Simulation summary

Formula; Case; Method; Remark; Stable charge state at E_F = VBM of β-Ga2O3 [e]; Stable charge with the Fermi level at the CBM of β-Ga2O3 [e]
interstitial O near the amorphous Al2O3/β-Ga2O3(-201) interface; 3.3 Å from interface 1 on the a-Al2O3 side, q = +2: 3 Al neighbours, q = -2: 3 Al + 1 Ga neighbours; r²SCAN; "one site in one model; shallow levels aren't counted; probably a metastable form; the defect moves or rebonds away from this site; its depth differs with its charge"; 1; -2
an O vacancy near the interface of amorphous SiO2 on β-Ga2O3(010); 5.8 Å into the amorphous SiO2 from interface 1, at a site bonded to 2 Si; HSE; "one site in one model; shallow levels aren't counted; includes a wider rearrangement of the stack"; 2; 0.00